Calculated properties

Calculations on the reaction Hf-O + NH3 → Hf-NH2 + H-O of one molecule with one Hf-O bond in amorphous-phase HfO2 (one bond chosen as representative, 2.04 Å long, coordination 6 O at the attacked Hf and 3 Hf at the leaving O, angles to the bond at that O 103° and 140°) with r2SCAN+rVV10 (remark: not checked against measurements; a learned potential made the glass; other bonds change too; the search is unsure in glasses with a metal; counted from a lower form of the glass) yield a pre-reactive complex energy relative to the separated reactants (free molecule and empty glass) of 0.25 eV.
With hybrid DFT (HSE06), we obtain for the hydrogen–silicon complex (H_i–Si_Al) in theta-Al2O3 (space group C2/m) (lowest-energy configuration for each charge state) (remark: the pair may not be bound; not checked against measurements) an ε(+2/0) − E_VBM at ΔV/V = -1.5% (hydrostatic) of 3.620 eV, an ε(+2/0) − E_VBM at ΔV/V = +1.5% (hydrostatic) of 3.625 eV, a CTL (+2/0) referenced to the valence band edge, -2% in-plane biaxial strain on (001) of 3.555 eV, a CTL (+2/0) referenced to the valence band edge, +2% in-plane biaxial strain on (001) of 3.695 eV, a (+2/0) charge transition level above the VBM at -1% strain under uniaxial stress along [100] of 3.628 eV and a (+2/0) charge transition level above the VBM at +1% strain under uniaxial stress along [100] of 3.617 eV.
Calculations on an O atom (neighbours Ga at 1.80 Å (which has 4 O), Zn at 1.91 Å (4 O), In at 2.21 Å (5 O); 3.5 Å from the defect) at an O vacancy holding one H (charge -1; as H on metal; the missing O was bonded to 2 In and 1 Ga; nearest metals Ga at 1.5 Å, In at 1.8 Å, In at 2.3 Å, Zn at 3.1 Å and Zn at 3.2 Å) in a-InGaZnO4 obtained at a quenching rate of 3 K ps⁻¹ with DFT (r2SCAN) (remark: not checked against measurements; a learned potential made the glass; it may ionize in a larger cell; metals trap two of the electrons, and in HSE06 such forms are almost never as stable as charge +1; without the cell's charged background, about 0.2 eV higher per unit of positive charge; with the core hole its sign may differ) yield an initial-state O 1s core-level binding energy shift relative to the O average in the defect-free film of -0.19 eV and an O 1s binding energy shift in the initial-state approximation, relative to the same atom without the defect of -0.56 eV.
Calculations on the reaction cyclo[CH2CH2CH2CH2CH2CH2]* → cyclo[CH2CH2CH2CH2CH2CH]* + H* on Ru(10-11) with harmonic transition-state theory on r2SCAN+rVV10//rev-vdW-DF2 (remark: the same calculation in rev-vdW-DF2 missed its lab check on barriers) yield a log10 of the forward rate constant in s⁻¹ at 200 °C of 7.9, a log10 of the forward rate constant in s⁻¹ at 300 °C of 8.7, a log10 of the forward rate constant in s⁻¹ at 400 °C of 9.3, a log10 of the backward rate constant in site⁻¹ s⁻¹ at 300 °C and unit coverages of 3.7 and a log₁₀ of the surface reaction probability per collision from the gas phase at 300 °C of 0.0.
With ωB97X-D3(BJ), we obtain for the product complex of the gas-phase reaction HfCpCl3 + Si(CH3)(OSiH3)3 → Hf(CH3)Cl3 + Si(OSiH3)3(cyclo[CHCHCHCHCH]) (singlet; second reactant: a molecular model of a methyl; surface modeled: a low-k organosilicate) a ΔS with respect to the free reactants at 298 K and 1 bar of -211.7 J/(mol K), a hafnium–oxygen interatomic distance (shorter additional reactant–reactant bond) of 2.34 Å, a bond order (Mayer) of the shorter extra hafnium–oxygen bond joining the two reactants of 0.28, a length of the longer additional bond between the reactants (Hf-O) of 2.41 Å, a Hf–O Mayer bond order (longer extra bond linking the reactants) of 0.25 and a Hirshfeld partial charge summed over the first reactant's atoms of -0.03 e.
Calculations on the reaction N-H* + Ru(EtCp)(dmpd) → N-Ru(EtCp)* + Hdmpd (Ru(EtCp)(dmpd) = (2,4-dimethylpentadienyl)(ethylcyclopentadienyl)ruthenium) at a full inhibitor layer of acetylacetone (enol) (bound by Hacac + NH2* → C5H7O2* + NH3; 3.4 per nm²), less one molecule per cell, on a-Si3N4 with 4.3 NH2/nm² and 4.3 NH/nm² (lateral cell area 1.16 nm², under 10 Pa of gas) with transition-state theory on optB88-vdW//r2SCAN+rVV10 (remark: not checked against measurements; a higher saddle may lie on the way; crowded by its periodic images; from a constrained structure, not a true saddle; its edge-sharing tetrahedra may be unusually reactive; one patch of a glass that a learned potential made; the constraint may raise the top; the slab has a lower form; with estimated vibrations) yield an Arrhenius activation energy for reaction from the adsorbed state (250 °C) of 2.80 eV and a common logarithm of the forward reaction rate coefficient (per second, from the adsorbed state) at 250 °C of -12.7.
Calculations on Br on Si's site in diamond cubic Si (space group Fd-3m) (charge +1, no free-carrier scattering, 1e20 defects/cm³) with HSE06 (partly with r2SCAN force constants) + T-matrix and Boltzmann transport (remark: the same calculation in r2SCAN missed its lab check on dopants that give free carriers; rough, as its electronic state depends on the k-points) yield a mean phonon-defect scattering rate at 1 THz (force-constant perturbation only) of 0.46 ns⁻¹, a mean phonon-defect scattering rate at 1.5 THz (force-constant perturbation only) of 2.5 ns⁻¹, a mean phonon-defect scattering rate at 2 THz (force-constant perturbation only) of 9.1 ns⁻¹, a mean phonon-defect scattering rate at 3 THz (force-constant perturbation only) of 130 ns⁻¹, a mean phonon-defect scattering rate at 4 THz (force-constant perturbation only) of 190 ns⁻¹ and a mean phonon-defect scattering rate at 6 THz (force-constant perturbation only) of 110 ns⁻¹.
With optB88-vdW//r2SCAN+rVV10, we obtain for the reaction O-H* + WF6 → O-WF5* + HF at a full inhibitor layer of (dimethylamino)trimethylsilane (bound by SiMe3(NMe2) + H* → SiC3H9* + C2H7N; 2.8 per nm²) on non-crystalline SiO2 with 4.1 surface OH groups per square nanometer (1.45 nm² supercell) (remark: not checked against measurements; one patch of a glass that a learned potential made; the slab has a lower form) an ETS − E(separated reactants) of 1.48 eV, an activation energy Ea referenced to the adsorbed state of 1.91 eV, a change in transition-state energy due to the inhibitor (inhibited − uninhibited, most favorable site on each) of 1.37 eV, an energy of the adsorbed products relative to the separated reactants of 0.42 eV and a reaction energy from the separated reactants to the separated products of 0.87 eV.
Calculations on the reaction Ga* + 3 F* + 2 C2H6(g) → Ga vacancy + GaF(C2H5)2(g) + 2 HF(g) at a top Ga atom (originally bonded to 3 F and 2 O) on fluorinated β-Ga2O3(010) with 11.6 F/nm² (1.37 nm² surface cell) with HSE06-D3(BJ)//r2SCAN+rVV10 (remark: r2SCAN+rVV10 missed its lab check on which materials etch; the surface is metastable, as it has a lower form) yield an overall reaction energy per atom removed of 5.90 eV.
Calculations on a vacuum-separated ZrO2 (110) slab containing 7 cation planes and constructed from the non-centrosymmetric orthorhombic structure (space group Pca2_1) (polar axis along c, clean surfaces) with r2SCAN+rVV10 (remark: not checked against measurements) yield a ⟨q_Bader⟩ of cations in cation layer 1 (numbered from the higher-E_vac side) of 2.59 e, a ⟨q_Bader⟩ of cations in cation layer 2 (numbered from the higher-E_vac side) of 2.66 e, a ⟨q_Bader⟩ of cations in cation layer 3 (numbered from the higher-E_vac side) of 2.68 e, a ⟨q_Bader⟩ of cations in cation layer 4 (numbered from the higher-E_vac side) of 2.68 e, a ⟨q_Bader⟩ of cations in cation layer 5 (numbered from the higher-E_vac side) of 2.68 e and a ⟨q_Bader⟩ of cations in cation layer 6 (numbered from the higher-E_vac side) of 2.67 e.
Calculations on rock-salt GaN doped with 41.7 at.% Sc (cation basis) (σ = 0, single SQS configuration, Ga28Sc20N48) with DFT (r2SCAN) (remark: the same calculation in r2SCAN+rVV10 missed its lab check) yield a ΔE relative to wurtzite of 315.0 meV per formula unit.
With transition-state theory on rev-vdW-DF2//r2SCAN+rVV10, we obtain for HfCl4 adsorbed on a full inhibitor layer of pyrrole (bound by pyrrole → C4H4N* + ½ H2; 4.0 per nm²), less one molecule per cell, on bare copper(111) (1.48 nm² supercell) (remark: not checked against measurements; the inhibitors move aside, over an unknown barrier; with estimated vibrations) an Arrhenius activation energy Ea,des for desorption of the intact molecule, T = 250 °C of 1.61 eV, a decadic logarithm of the molecular desorption rate constant in s⁻¹ at 150 °C of -2.4, a decadic logarithm of the molecular desorption rate constant in s⁻¹ at 250 °C of 1.3 and a decadic logarithm of the molecular desorption rate constant in s⁻¹ at 350 °C of 3.8.
With rev-vdW-DF2 + harmonic transition-state theory, we obtain for inward C diffusion at stepped Mo(321) (C coverage 1.8 atoms/nm², from the most stable surface site to the most stable subsurface site up to 2.15 Å deep) a log₁₀ rate constant (s⁻¹) at 200 °C of -6.0, a log₁₀ rate constant (s⁻¹) at 300 °C of -2.7 and a log₁₀ rate constant (s⁻¹) at 400 °C of -0.4.
With r2SCAN-D4//ωB97X-D3(BJ), we obtain for the reactant complex of the gas-phase reaction Hf(CH3O)3Cp + SiH(NH2)3 → HfH(CH3O)3 + Si(NH2)3(cyclo[CHCHCHCHCH]) (singlet; second reactant: a molecular model of a hydride on nitride; surface modeled: silicon nitride) (remark: not checked against measurements) an enthalpy change from the free reactants at 298 K of -36.0 kJ mol⁻¹.
Calculations on the gas-phase dissociation CF3OH → CF2OH + F (parent molecule: trifluoromethanol) with B2GP-PLYP-D3(BJ)//ωB97X-D3(BJ) (remark: not checked against measurements) yield a bond dissociation energy at 0 K of 5.34 eV.